{"formula": "GaIrTiMg", "sg": "#216", "xc": "r2SCAN meta-GGA", "enthalpy of formation [eV/atom]": -0.57}
{"formula": "Pb6Te4O12Br4", "sg": "#12", "xc": "r2SCAN meta-GGA", "enthalpy of formation [eV/atom]": -1.23}
{"formula": "Hf6FeCo5", "sg": "Immm", "xc": "r2SCAN meta-GGA", "enthalpy of formation [eV/atom]": -0.37}
{"formula": "C10H10N8Ni", "sg": "P-1", "xc": "r2SCAN+rVV10", "enthalpy of formation [eV/atom]": 0.09}